First-principles data

With r2SCAN+rVV10, we obtain for antifluorite Li₂O (111)/hexagonal GaN (0001)A a work of separation of 2.33 J/m2, a shortest film–substrate distance of 1.86 angstrom and a dipole-induced potential shift at the interface of -2.04 eV.
With r²SCAN, we obtain for the Sr₂Ta₂O₇–GaN interface (remark: a learned potential made the glass) a gate dielectric density of 5.97 g/cm3 and an optical permittivity of the dielectric of 3.29.
With r2SCAN with hybrid band edges, we obtain for amorphous Ti1O1.22N0.52 on 4H-SiC (remark: a learned potential made the glass) a valence band discontinuity ΔE_v (positive if higher in 4H-SiC) of 0.777 eV.
With r2SCAN with HSE06 band edges, we obtain for a Ni₂Ge/GaAs (110) Schottky junction (remark: this method failed a lab check: a barrier's change between two contacts on one III–V crystal; this method failed a lab check: a barrier's change between two nitrides or other such compounds on Si or Ge) an electron injection barrier of 0.550 eV and a hole injection barrier of 0.676 eV.
Calculations on tetragonal SnO₂ (100) contacted by cubic V₃Sn (100) with r2SCAN+rVV10 with HSE06 band edges (remark: this method failed a lab check: a barrier's change between two metals on one substrate) yield an electron injection barrier of -0.479 eV and a hole injection barrier of 3.33 eV.
With r2SCAN+rVV10 with HSE06 band edges, we obtain for Fm-3m Na2O(111) on R-3m Th3N4(0001), fit 2 a valence band discontinuity ΔE_v (positive if higher in Na₂O) of -0.687 eV and a conduction band discontinuity ΔE_c (positive if higher in Na₂O) of 0.670 eV.
With r2SCAN+rVV10, we obtain for monoclinic Nb₂O₅ (100)/trigonal GaPO₄ (101̄0) a work of separation of 0.979 J/m2, a shortest film–substrate distance of 1.83 angstrom and a dipole-induced potential shift at the interface of -0.210 eV.
With r2SCAN+rVV10 with HSE06 band edges, we obtain for hexagonal BeO (101̄0)/rhombohedral RbSmO₂ (101̄1) (remark: 4f levels left out) a valence band discontinuity ΔE_v (positive if higher in BeO) of -3.22 eV and a conduction band discontinuity ΔE_c (positive if higher in BeO) of 1.49 eV.